First-principles data

Q: What does PBE0-D3(BJ)/SMD//B3LYP-D4 give for the aqueous cleavage of the Ga-O bond of Ga(OH)F(H2O)-OGa(OH)2(H2O) (a cluster model of Ga2O3) by F⁻ (3 further explicit waters, etchant at 1 mol/L, a path on which the metal first binds the new group) (remark: this method missed its lab check; the metal has fewer neighbors than in many solids, so may react far more easily than its film; the metal may hold too few waters; ωB97M-V's barriers on metals are below measured ones; forms with a further bridge, which can be much lower, were left out)?
A: The Gibbs energy barrier at 25 °C (largest rise from the reactants or any minimum reached first) is 19.8 kJ/mol and the log10 of the Eyring rate per bond in s⁻¹ (25 °C, 1 mol/L of etchant) is 9.3.

Task: estimate the DLPNO-CCSD(T)/CBS//B3LYP-D4 plus ωB97M-V/SMD solvation result for the oxidation by aqueous H₂O₂ of the Si–Si bond in silicon modeled as a SiH₂(OH)–Si(OH)₃ cluster (stepwise oxidation mechanism, 3 additional explicit waters, etchant concentration 1 mol/L) (remark: this method missed its lab check).
Answer: Gibbs energy barrier at 25 °C (largest rise from the reactants or any minimum reached first) 94.0 kJ/mol and log10 of the Eyring rate per bond in s⁻¹ (25 °C, 1 mol/L of etchant) -3.7

Q: What does ωB97M-V/C-PCM//B3LYP-D4 give for the hafnium silicate model compound Si(OH)₃-OHf(OH)₃ undergoing neutral Si–O hydrolysis in aqueous medium (extra explicit H2O: 3, medium: pure water, path: associative, not the lowest found) (remark: this method missed its lab check; the metal has fewer neighbors than in many solids, so may react far more easily than its film; the metal may hold too few waters; forms with a further bridge, which can be much lower, were left out)?
A: The Gibbs energy barrier at 25 °C (largest rise from the reactants or any minimum reached first) is 93.0 kJ/mol.

Task: estimate the LC-ωPBE-D3(BJ)/SMD//B3LYP-D4 result for the breaking of the Ge-O bond of Ge(OH)₃-OH with H₃PO₄ as the aqueous etchant (3 extra explicit H2O, [etchant] = 1 M, associative alternative to the lowest pathway found) (remark: this method missed its lab check).
Answer: Gibbs energy barrier at 25 °C (largest rise from the reactants or any minimum reached first) 47.7 kJ/mol

Q: What does ωB97M-V/SMD//B3LYP-D4 give for the aqueous cleavage of the Si-N bond of Si(NH2)3-N(SiH3)2 (a cluster model of silicon nitride) by HF with acetic acid (3 further explicit waters, etchant at 1 mol/L, its parts already together, an alternative to the lowest path found, associative path) (remark: this method missed its lab check; ωB97M-V's Si-N barriers are far below those from measured etch rates)?
A: The Gibbs energy barrier at 25 °C (largest rise from the reactants or any minimum reached first) is 93.3 kJ/mol.

Task: estimate the PBE0-D3(BJ)/SMD//B3LYP-D4 result for the aqueous cleavage of the Si-N bond of Si(NH2)3-NH2 (a cluster model of silicon nitride) by HF with H3O⁺ (3 further explicit waters, etchant at 1 mol/L, its parts already together, associative path) (remark: this method missed its lab check; ωB97M-V's Si-N barriers are far below those from measured etch rates).
Answer: Gibbs energy barrier at 25 °C (largest rise from the reactants or any minimum reached first) 38.2 kJ/mol and log10 of the Eyring rate per bond in s⁻¹ (25 °C, 1 mol/L of preassociated etchant) 6.1

Q: What does ωB97M-V/C-PCM//B3LYP-D4 give for the aqueous cleavage of the Si-N bond of SiCl(OH)2-NHSiH3 (a cluster model of nitride with leftover Cl) by acid hydrolysis with H3O⁺ (associative attack at 1 molar etchant, with 3 more water molecules included explicitly) (remark: this method missed its lab check; ωB97M-V's Si-N barriers are far below those from measured etch rates)?
A: The Gibbs energy barrier at 25 °C (largest rise from the reactants or any minimum reached first) is 49.8 kJ/mol and the log10 of the Eyring rate per bond in s⁻¹ (25 °C, 1 mol/L of etchant) is 4.1.

Task: estimate the ωB97M-V/SMD//B3LYP-D4 result for the aqueous cleavage of the Si-Si bond of SiH-Si under the dimer of a nine-atom cage cut from Si(100) and capped with H (a cluster model of silicon) by F⁻ (direct mechanism with no adduct intermediate, 3 additional explicit waters, etchant concentration 1 mol/L) (remark: this method missed its lab check).
Answer: Gibbs energy barrier at 25 °C (largest rise from the reactants or any minimum reached first) 118.3 kJ/mol, log10 of the Eyring rate per bond in s⁻¹ (25 °C, 1 mol/L of etchant) -7.9 and log10 of the second-order Eyring rate constant per bond in L mol⁻¹ s⁻¹ (25 °C, dilute limit) -7.9

Q: What does LC-ωPBE-D3(BJ)/SMD//B3LYP-D4 give for the aqueous cleavage of the Si-O bond of SiF3-OSi(NH2)3 (a cluster model of silicon oxynitride) by F⁻ (3 further explicit waters, etchant at 1 mol/L, associative path) (remark: this method missed its lab check)?
A: The Gibbs energy barrier at 25 °C (largest rise from the reactants or any minimum reached first) is 51.6 kJ/mol and the log10 of the Eyring rate per bond in s⁻¹ (25 °C, 1 mol/L of etchant) is 3.8.

Q: What does LC-ωPBE-D3(BJ)/SMD//B3LYP-D4 give for the aqueous cleavage of the Si-N bond of Si(NH2)3-NH2 (a cluster model of silicon nitride) by NH2OH (by its O) (3 extra explicit H2O, [etchant] = 1 M, associative alternative to the lowest pathway found) (remark: this method missed its lab check; ωB97M-V's Si-N barriers are far below those from measured etch rates)?
A: The Gibbs energy barrier at 25 °C (largest rise from the reactants or any minimum reached first) is 65.1 kJ/mol.

Task: estimate the PBE0-D3(BJ)/SMD//B3LYP-D4 result for F⁻ attack on a Si(OH)F₂-OSiH₃ cluster representing SiO₂ with Si–O bond rupture in aqueous medium (no further explicit waters, etchant at 1 mol/L, associative path) (remark: this method missed its lab check; with so few waters the separated reactants lie too high, so the etchant seems too reactive).
Answer: Gibbs energy barrier at 25 °C (largest rise from the reactants or any minimum reached first) 88.0 kJ/mol and log10 of the Eyring rate per bond in s⁻¹ (25 °C, 1 mol/L of etchant) -2.6

Task: estimate the LC-ωPBE-D3(BJ)/SMD//B3LYP-D4 result for the aqueous cleavage of the Si-O bond of SiF2-O in the ring SiF2O(SiH2O)3 (a cluster model of SiO2) by HF2⁻ (associative attack at 1 molar etchant, with 3 more water molecules included explicitly) (remark: this method missed its lab check).
Answer: Gibbs energy barrier at 25 °C (largest rise from the reactants or any minimum reached first) 31.5 kJ/mol and log10 of the Eyring rate per bond in s⁻¹ (25 °C, 1 mol/L of etchant) 7.3

Q: What does ωB97M-V/C-PCM//B3LYP-D4 give for the aqueous cleavage of the Si-N bond of Si(OH)3-N(SiH3)2 (a cluster model of silicon nitride) by water (helped by H2SO4) (3 further explicit waters, etchant at 1 mol/L, its parts already together, associative path) (remark: this method missed its lab check; ωB97M-V's Si-N barriers are far below those from measured etch rates)?
A: The Gibbs energy barrier at 25 °C (largest rise from the reactants or any minimum reached first) is 47.1 kJ/mol and the log10 of the Eyring rate per bond in s⁻¹ (25 °C, 1 mol/L of preassociated etchant) is 4.5.

Task: estimate the ωB97M-V/C-PCM//B3LYP-D4 result for F⁻ attack on a Sn(OH)₃-OSn(OH)₃ cluster representing SnO₂ with Sn–O bond rupture in aqueous medium (explicit solvation by 3 extra H2O, etchant conc. 1 M, alternate mechanism to the lowest found, via initial addition of the new ligand to the metal) (remark: this method missed its lab check; the metal has fewer neighbors than in many solids, so may react far more easily than its film; the metal may hold too few waters; ωB97M-V's barriers on metals are below measured ones; forms with a further bridge, which can be much lower, were left out).
Answer: Gibbs energy barrier at 25 °C (largest rise from the reactants or any minimum reached first) 58.5 kJ/mol

Q: What does r2SCAN-D4/SMD//B3LYP-D4 give for the Ge–Si bond-breaking step in the wet etching of SiGe (modeled by the GeH₂(SiH₃)-SiH₃ cluster) by aqueous HF with HCl (adduct-free direct pathway, 1 M etchant as a preformed complex, 3 added explicit waters) (remark: this method missed its lab check; ωB97M-V's barriers for Ge and SiGe are far above those from measured etch rates)?
A: The Gibbs energy barrier at 25 °C (largest rise from the reactants or any minimum reached first) is 163.7 kJ/mol and the log10 of the Eyring rate per bond in s⁻¹ (25 °C, 1 mol/L of preassociated etchant) is -15.9.

Q: What does ωB97M-V/C-PCM//B3LYP-D4 give for hydrolytic Si–F scission in SiH₃-F by H₃O⁺ under acidic aqueous conditions (associative attack at 1 molar etchant, with 3 more water molecules included explicitly) (remark: this method missed its lab check; probably too high, as the hydronium must stay beside the bond)?
A: The Gibbs energy barrier at 25 °C (largest rise from the reactants or any minimum reached first) is 73.6 kJ/mol and the log10 of the Eyring rate per bond in s⁻¹ (25 °C, 1 mol/L of etchant) is -0.1.

Task: estimate the PBE0-D3(BJ)/SMD//B3LYP-D4 result for aqueous Si–N cleavage of the Si(NH₂)F₂-N(SiH₃)₂ cluster model of SiN_x with water as the reactant and H₃PO₄ as the promoter (associative attack at 1 molar etchant, with 3 more water molecules included explicitly) (remark: this method missed its lab check; probably overstates the barrier, as another protonated group would leave first; ωB97M-V's Si-N barriers are far below those from measured etch rates).
Answer: Gibbs energy barrier at 25 °C (largest rise from the reactants or any minimum reached first, even off the path) 54.4 kJ/mol and log10 of the Eyring rate per bond in s⁻¹ (25 °C, 1 mol/L of etchant) 3.3

Q: What does ωB97M-V/C-PCM//B3LYP-D4 give for the breaking of the Si-N bond in a cluster model of SiCN, Si(OH)₃-NHSi(CH₃)₃, on reaction with HF in the aqueous phase (associative attack at 1 molar etchant, with 3 more water molecules included explicitly) (remark: this method missed its lab check; ωB97M-V's Si-N barriers are far below those from measured etch rates)?
A: The Gibbs energy barrier at 25 °C (largest rise from the reactants or any minimum reached first) is 27.2 kJ/mol and the log10 of the Eyring rate per bond in s⁻¹ (25 °C, 1 mol/L of etchant) is 8.0.

Q: What does r2SCAN-D4/SMD//B3LYP-D4 give for the SiH₂(OH)–OSiH₃ + H₃PO₄ reaction in water (Si–O cleavage, cluster model of hydrogen silsesquioxane) (3 extra explicit H2O, [etchant] = 1 M, associative alternative to the lowest pathway found) (remark: this method missed its lab check)?
A: The Gibbs energy barrier at 25 °C (largest rise from the reactants or any minimum reached first) is 61.5 kJ/mol.

Task: estimate the r2SCAN-D4/SMD//B3LYP-D4 result for the aqueous oxidation of the Si-H bond of Si(SiH3)(PH2)(OH)-H (a cluster model of silicon with phosphorus) by H2O2 (3 further explicit waters, etchant at 1 mol/L, multistep oxidation) (remark: this method missed its lab check).
Answer: Gibbs energy barrier at 25 °C (largest rise from the reactants or any minimum reached first) 65.3 kJ/mol and log10 of the Eyring rate per bond in s⁻¹ (25 °C, 1 mol/L of etchant) 1.3

Task: estimate the PBE0-D3(BJ)/SMD//B3LYP-D4 result for GeH₃-H oxidation at the Ge-H bond (oxidant: H₂O₂, solvent: water) (3 additional explicit water molecules, 1 M etchant, single-step oxidation) (remark: this method missed its lab check; B3LYP-D4 and ωB97M-V disagree, so the saddle may be misplaced; ωB97M-V's barriers for Ge and SiGe are far above those from measured etch rates).
Answer: Gibbs energy barrier at 25 °C (largest rise from the reactants or any minimum reached first) 132.0 kJ/mol and log10 of the Eyring rate per bond in s⁻¹ (25 °C, 1 mol/L of etchant) -10.3

Task: estimate the LC-ωPBE-D3(BJ)/SMD//B3LYP-D4 result for Si-N bond scission by aqueous H₂SO₄ in Si(OH)₃-NH₂ (a model cluster for Si3N4) (associative mechanism, 3 additional explicit waters, preformed etchant complex at 1 mol/L) (remark: this method missed its lab check; ωB97M-V's Si-N barriers are far below those from measured etch rates).
Answer: Gibbs energy barrier at 25 °C (largest rise from the reactants or any minimum reached first) 33.3 kJ/mol and log10 of the Eyring rate per bond in s⁻¹ (25 °C, 1 mol/L of preassociated etchant) 7.0

Task: estimate the LC-ωPBE-D3(BJ)/SMD//B3LYP-D4 result for acid hydrolysis of the Si–N bond in SiH(NH₂)₂-NHSiH₃ (a cluster model of H-rich nitride or polysilazane) by H₃O⁺ in aqueous solution (associative attack at 1 molar etchant, with 3 more water molecules included explicitly) (remark: this method missed its lab check; probably overstates the barrier, as another protonated group would leave first; another path, with a much lower barrier, may be taken instead; ωB97M-V's Si-N barriers are far below those from measured etch rates).
Answer: Gibbs energy barrier at 25 °C (largest rise from the reactants or any minimum reached first) 53.5 kJ/mol and log10 of the Eyring rate per bond in s⁻¹ (25 °C, 1 mol/L of etchant) 3.4

Task: estimate the LC-ωPBE-D3(BJ)/SMD//B3LYP-D4 result for the aqueous cleavage of the Ge-H bond of GeH(GeH3)2-H (a cluster model of germanium) by water (helped by HF) (direct mechanism with no adduct intermediate, 3 additional explicit waters, etchant concentration 1 mol/L) (remark: this method missed its lab check; ωB97M-V's barriers for Ge and SiGe are far above those from measured etch rates).
Answer: Gibbs energy barrier at 25 °C (largest rise from the reactants or any minimum reached first) 155.6 kJ/mol and log10 of the Eyring rate per bond in s⁻¹ (25 °C, 1 mol/L of etchant) -14.5